Compound, Case, Functional, Remark, "Upper-bound log10 k(p→∞) at 200 °C, with k in s⁻¹", "Upper-bound log10 k(p→∞) at 300 °C, with k in s⁻¹", "Upper-bound log10 k(p→∞) at 400 °C, with k in s⁻¹"
gas-phase reaction [Ga(NHMe)3]2 → 2 Ga(NHMe)3, -, a collision-limit estimate on ωB97M(2)//PBE0-D3(BJ), not checked against measurements, 2.5, 5.6, 7.7
gas-phase reaction TaF(OH)4 → Ta(OH)4 + F, -, a collision-limit estimate on CCSD(T)//PBE0-D3(BJ), not checked against measurements, -48.7, -37.0, -28.7
gas-phase reaction SbH2I → SbH2 + I, -, a collision-limit estimate on ωB97M(2)//PBE0-D3(BJ), not checked against measurements, -7.2, -3.2, -0.4
the gas-phase reaction HfBr4 → HfBr3 + Br, -, a collision-limit estimate on r2SCAN-D4//PBE0-D3(BJ), not checked against measurements, -30.6, -22.2, -16.3
gas-phase reaction Si(NMe2)3(OtBu) → Si(NMe2)2(OtBu) + NMe2, -, a collision-limit estimate on ωB97M(2)//PBE0-D3(BJ), not checked against measurements, -25.7, -17.6, -12.0
the gas-phase reaction SeCl(OtBu) → SeCl + OtBu, -, a collision-limit estimate on ωB97M(2)//PBE0-D3(BJ), not checked against measurements, -8.5, -3.8, -0.5
gas-phase reaction [ScH3]2 → 2 ScH3, -, a collision-limit estimate on r2SCAN-D4//PBE0-D3(BJ), not checked against measurements, -12.1, -6.6, -2.8
gas-phase reaction InCl2(StBu) → InCl2 + StBu, -, a collision-limit estimate on CCSD(T)//PBE0-D3(BJ), not checked against measurements, -11.8, -6.3, -2.4
gas-phase reaction InCl3(NH2Me) → InCl3 + MeNH2, -, a collision-limit estimate on ωB97M-V//PBE0-D3(BJ), not checked against measurements, 2.8, 5.4, 7.3
gas-phase reaction [AlH2(SMe)]2 → 2 AlH2(SMe), -, a collision-limit estimate on ωB97M-V//PBE0-D3(BJ), not checked against measurements, -0.6, 2.9, 5.3
gas-phase reaction SnCl2(thf) → SnCl2 + THF, thf: tetrahydrofuran, a collision-limit estimate on r2SCAN-D4//PBE0-D3(BJ), not checked against measurements, 9.2, 10.8, 11.9
the gas-phase reaction Si(OMe)3(Me-amd) → Si(OMe)2(Me-amd) + OMe, "Me-amd: N,N'-dimethylacetamidinato", a collision-limit estimate on ωB97M(2)//PBE0-D3(BJ), not checked against measurements, -31.6, -22.7, -16.4